Simulation summary

1. P-doped W(110) (one substitutional dopant, site 4.4 Å below the surface): RPBE on rescaled rev-vdW-DF2 geometries (remark: the same calculation in rev-vdW-DF2 missed its lab check on pure metals) substitution energy E_sub with PH3 gas minus 3/2 H2 as the P reservoir and solid W as the W reservoir 1.48 eV